First-principles data

| Crystal | System | Method | Remark | Excess specific resistance relative to the clean boundary [fΩ m²] | RA product [fΩ m²] | Mean probability of electron backscattering at the interface [%] | Area-normalized Landauer conductance [×10¹⁵ S/m²] |
|---|---|---|---|---|---|---|---|
| Mn in the Σ11 (113) symmetric grain boundary with a [1-10] tilt axis in bcc Mo | substitutional at Mo site, 3.04 solute atoms/nm² | LDA + Landauer transport | the same calculation in r2SCAN missed its lab check on pure metals' clean boundaries; the functionals differ widely on the added resistance; what a magnetic solute adds depends strongly on the functional; the functionals differ on the solute's moment; may not be converged; its magnetic state is unsure | 0.051 | 0.853 | 52.1 | 0.6106 |